Simulation summary

At the vdW-DF2 level, tetragonal ZrVGe [I4/mmm] shows a density of states within about 0.4 eV of the Fermi energy of 0.653 states/eV per atom.
At the r2SCAN level, the (010) surface of TiIr [Cmcm] (12.2 Å film) shows a density of states within about 0.4 eV of the Fermi energy of 0.886 states/eV per atom.
At the vdW-DF2 level, Cu substituting for Pd (Cu<sub>Pd</sub>) in rhombohedral Pd<sub>3</sub>Se<sub>8</sub> [R-3] (1 in 9) shows a density of states within about 0.4 eV of the Fermi energy of 0.555 states/eV per atom.
At the r²SCAN+D3(BJ) level, W substituting for Nb (W<sub>Nb</sub>) (site 3 of 3) in 4Ha-NbSe<sub>2</sub> (1 in 12) shows a density of states within about 0.4 eV of the Fermi energy of 0.685 states/eV per atom.
According to r2SCAN, cubic YbCu<sub>4</sub>Cd [F-43m] (remark: doubtful: the average over energy may be far from the value at the Fermi level itself, and can even change the other way) has a density of states within about 0.4 eV of the Fermi energy of 1.888 states/eV per atom.
At the HSE06 level, Mg substituting for Ag (Mg<sub>Ag</sub>) (5-fold site) in tetragonal La<sub>2</sub>Ag<sub>3</sub>InAl<sub>4</sub> [P-4m2] (1 in 12) shows a density of states within about 0.4 eV of the Fermi energy of 0.371 states/eV per atom.
At the r2SCAN level, Nb substituting for Mg (Nb<sub>Mg</sub>) in AlB2-type MgB<sub>2</sub> [P6/mmm] (12.5% Nb) shows a density of states within about 0.4 eV of the Fermi energy of 0.259 states/eV per atom.
At the PBEsol level, neutral La on the Ca site (La<sub>Ca</sub>) in tetragonal CaLaRh<sub>2</sub> [P4/mmm] (32-atom cell) shows a density of states within about 0.4 eV of the Fermi energy of 0.443 states/eV per atom.
At the SG4 level, orthorhombic ordered Ta<sub>0.625</sub>Nb<sub>0.375</sub>W [Cmm2] shows a density of states within about 0.4 eV of the Fermi energy of 0.771 states/eV per atom.
According to HSE06, monoclinic MnBiS<sub>2</sub> [C2/m] has a density of states within about 0.4 eV of the Fermi energy of 0.384 states/eV per atom, a spin polarization P close to the Fermi level of 67.37 % and a largest local magnetic moment (spin contribution) of 4.167 μ_B.
At the OFR2 level, Cd substituting for In (Cd<sub>In</sub>) in tetragonal ScZr<sub>9</sub>In<sub>2</sub> [P4/mmm] (1 in 8) shows a density of states within about 0.4 eV of the Fermi energy of 1.113 states/eV per atom.
According to r2SCAN, Hf substituting for In (Hf<sub>In</sub>) in rock-salt InP [Fm-3m] (25% Hf) has a density of states within about 0.4 eV of the Fermi energy of 0.216 states/eV per atom.
At the LDA level, a neutral Si interstitial in ZrTiCu2Si4 [P4mm] (32-atom cell) shows a density of states within about 0.4 eV of the Fermi energy of 0.242 states/eV per atom.
According to PBEsol, a neutral Si vacancy defect (Vac<sub>Si</sub>) (site 4 of 5) in trigonal ordered Sn<sub>0.375</sub>Si<sub>0.625</sub> [P3m1] (32-atom cell) (remark: doubtful) has a density of states within about 0.4 eV of the Fermi energy of 0.248 states/eV per atom.
According to r2SCAN, Ti3Ta4NbC4 [P3m1] has a density of states within about 0.4 eV of the Fermi energy of 0.598 states/eV per atom.
At the rVV10 level, Sb substituting for Se (Sb<sub>Se</sub>) in triclinic Hf<sub>2</sub>TaS<sub>4</sub>Se<sub>2</sub> [P-1] (1 in 8) (remark: doubtful: the cell isn't fully relaxed) shows a density of states within about 0.4 eV of the Fermi energy of 0.324 states/eV per atom.